Simulation summary

At the r²SCAN level, Na$_2$CuF$_4$ (P2$_1$/c) shows a high-frequency edge of the phonon DOS of 540 cm-1, a maximum ω$_{LO}$(Γ) of 540 cm-1, a first moment of the normalized phonon density of states of 244 cm-1, a Debye characteristic temperature from the first moment of the phonon spectrum of 469 K, a max. phononic bandgap width of 52 cm-1 and a ZPE of 45.5 meV per atom. At the r²SCAN level, LiEu$_2$(CN$_2$)I$_3$ (Fd$\bar{3}$m) shows a high-frequency edge of the phonon DOS of 2072 cm-1, a first moment of the normalized phonon density of states of 282 cm-1, a Debye characteristic temperature from the first moment of the phonon spectrum of 540 K, a max. phononic bandgap width of 727 cm-1, a ZPE of 52.4 meV per atom and a specific heat c$_v$ at 298 K of 0.262 J g⁻¹ K⁻¹. According to r2SCAN+U, Sr$_8$Fe$_2$Ru$_2$O$_{13}$ (C2/m) has a high-frequency edge of the phonon DOS of 812 cm-1, a maximum ω$_{LO}$(Γ) of 811 cm-1, a first moment of the normalized phonon density of states of 274 cm-1, a Debye characteristic temperature from the first moment of the phonon spectrum of 525 K, a max. phononic bandgap width of 86 cm-1 and a ZPE of 50.9 meV per atom. At the r2SCAN+rVV10 level, MgHgTe2 (P-4m2) shows a high-frequency edge of the phonon DOS of 277 cm-1, a maximum ω$_{LO}$(Γ) of 277 cm-1, a first moment of the normalized phonon density of states of 122 cm-1, a Debye characteristic temperature from the first moment of the phonon spectrum of 234 K, a max. phononic bandgap width of 92 cm-1 and a ZPE of 22.7 meV per atom.